DFT results

| compound | space group | functional | linear dichroism at the N 1s absorption edge [Mb] | redshift of the first nitrogen K-edge peak from the conduction band onset by the Bethe-Salpeter equation [eV] |
|---|---|---|---|---|
| Hf2CN4 | P-3m1, no. 164 | BSE on r2SCAN | 5.44 | 0.8 |